{"formula": "transition state of oxygen in-diffusion at the silicon-terminated TaSi2(10-12) surface", "case": "the most weakly bound atom of an adsorbed layer of 4.9 O atoms/nm² (5 per cell), with the others left on the surface, between its most stable site up to 2.15 Å deep and that 2.15 to 4.3 Å deep", "xc": "rev-vdW-DF2", "max. host atom displacement (combined effect of all O in the cell) [angstrom]": 0.95, "host deformation energy E_def (per cell, all O atoms combined) [eV]": 4.25}
{"formula": "*CH3CH(CH3)NH → *CH3CH(CH3)N + *H on the Ni/Si-terminated NiSi(111) facet", "xc": "RPBE//rev-vdW-DF2", "remark": "not checked against measurements", "ΔrE for separately adsorbed species [eV]": -0.08}
{"formula": "Zr–N bond cleavage in Zr(OH)3-NHZr(OH)3 (a cluster model of an oxidized zirconium nitride surface) by HF in aqueous solution", "case": "3 additional explicit water molecules, 1 M etchant, pathway in which the metal first binds the incoming group", "xc": "ωB97M-V/SMD//B3LYP-D4", "remark": "this method missed its lab check; no saddle was found, so a constrained structure stands in for it; includes the metal's uptake of water; the metal may hold too few waters; forms with a further bridge, which can be much lower, were left out", "G(TS2) − G(separated reactants) for the Zr–N bond-breaking step at 25 °C [kJ mol⁻¹]": -126.9}
{"formula": "the reaction CH3NH2* → CH3* + NH2* on Si-terminated Mo3Si(110)", "xc": "RPBE//rev-vdW-DF2", "remark": "not checked against measurements", "ΔrE for separately adsorbed species [eV]": -0.45}
{"formula": "dissociative electron attachment to gas-phase GeFBr3 yielding Br⁻ and GeFBr2", "xc": "CCSD(T)//ωB97X-D3(BJ)", "remark": "not checked against measurements", "thermochemical onset at 0 K [eV]": -0.06}
{"formula": "amorphous Si2N2O with 1.7 NH2, 3.4 OH and 3.4 NH per nm²", "case": "reaction N-H* + PH2(tBu) → N-PH(tBu)* + H2 (PH2(tBu) = (tert-butyl)phosphine), 1.18 nm² cell", "xc": "optB88-vdW//r2SCAN+rVV10", "remark": "r2SCAN+rVV10 missed its lab check on barriers; its edge-sharing tetrahedra may be unusually reactive; one patch of a glass that a learned potential made; the slab has a lower form", "activation barrier relative to the adsorbed state [eV]": 2.30, "transition-state level, with the zero of energy at the separated reactants [eV]": 1.65}
{"formula": "reaction W(N(CH3)2)* + O* → W(CH3NCH2)* + OH* on W(110)", "xc": "rev-vdW-DF2", "remark": "this method missed its lab check", "activation energy relative to the separately adsorbed reactants [eV]": 1.68}
{"formula": "the reaction CH3NH* → CH2NH* + H* on Mo/N-terminated β-Mo2N(001)", "xc": "optB88-vdW//rev-vdW-DF2", "remark": "the same calculation in rev-vdW-DF2 missed its lab check", "activation energy (Ea) relative to the adsorbed reactant state [eV]": 0.79}
{"formula": "a-SiO2 functionalized with OH at 4.1 groups/nm²", "case": "Al atom (bonded to 3 C, and to O of the surface) of intact adsorbed AlEt3, surface concentration Γ = 0.69 nm⁻²", "xc": "r2SCAN ΔSCF on r2SCAN+rVV10 geometries", "remark": "its lab check passed, but had no case like this; one small patch, and a learned potential made the glass; the surface is metastable, as it has a lower form; its calibration, in a metal, may not carry over; at best metastable, as a reacted form is lower", "Al 2p3/2 core-electron binding energy (CEBE) from the adsorbate-free substrate's vacuum level on a scale anchored to one measured line [eV]": 77.69}
{"formula": "gas-phase bond cleavage in CCl2I2⁻ yielding CCl2I + I⁻", "xc": "ωB97M-V//ωB97X-D3(BJ)", "remark": "not checked against measurements", "reaction energy for dissociation at 0 K [eV]": 0.42}
{"formula": "gas-phase reaction e + C2H5Cl → C2H5 + Cl⁺ + 2e", "case": "parent molecule: chloroethane", "xc": "B2GP-PLYP-D3(BJ)//ωB97X-D3(BJ)", "remark": "this method's mean absolute error is over its lab check's limit", "thermochemical onset at 0 K [eV]": 16.37}
{"formula": "SiO2/Si(001) stack (structure 3)", "case": "O atom (bonded to 2 Si at 1.61 to 1.62 Å with an angle of 139°; 3.8 Å from the defect's centre; 3.0 Å into the amorphous SiO2 from the interface) at a Si dangling bond (backed by three Si, a centre of the Pb family) with added Cl (charge 0; 0.2 Å into the Si from the interface) in a stack", "xc": "PBEsol ΔSCF on HSE06 geometries", "remark": "atoms' shifts narrowly missed their lab check; one small model of the interface", "ΔBE(O 1s) vs. the interior mean of defect-free amorphous SiO2 [eV]": -0.28, "O 1s initial-state shift with respect to the average binding energy in the interior of the amorphous SiO2 without the defect [eV]": -0.16, "core-hole screening part of the oxygen 1s XPS peak shift from the mean position inside the defect-free amorphous SiO2 layer [eV]": -0.12}